Calculations on trigonal Zr2MoC2N (space group No. 164) with MS2 yield a calculated band gap of 0.00 eV.

With MS-PBEl, we obtain for monoclinic SnZrSi2O7 (space group No. 5) a calculated band gap of 3.37 eV.

With HSE06, we obtain for monoclinic VCrSe4 (space group No. 10) a calculated band gap of 0.00 eV.

Calculations on cubic CaLaAg2 (space group No. 225) with HSE06 yield a calculated band gap of 0.00 eV.

Calculations on HgZnS2 (space group Pna21) (+2% biaxial strain in the (001) plane) with HLE16 yield a calculated band gap of 1.85 eV.

Calculations on rhombohedral CaAgIn2 (space group No. 160) with HSE06 yield a calculated band gap of 0.00 eV.

Calculations on rhombohedral Mo2SSeTe2 (space group No. 160) with PBEsol yield a calculated band gap of 0.39 eV.

With HSEsol, we obtain for Mg4GeSe5 (space group I4/m) (remark: doubtful: the cell's symmetry or starting geometry may have kept it from a lower structure) a calculated band gap of 1.52 eV.